Formula & Case & Method & Remark & net Bader charge on the reacting Cu atom at the saddle point [e] & net Bader charge on the reacting Cl atom at the saddle point [e] & net Bader charge on the reacting H atom at the saddle point [e] & net Bader charge on the reacting I atom at the saddle point [e] \\
\hline
CuCl(110) & ligand transfer Cl* + HI → I* + HCl, which hands I to a top Cu atom (originally bonded to 3 Cl), 1.60 nm² cell & r2SCAN+rVV10 & the whole slab distorted, so it may not be the real surface & 0.53 & -0.54 & 0.19 & -0.18 \\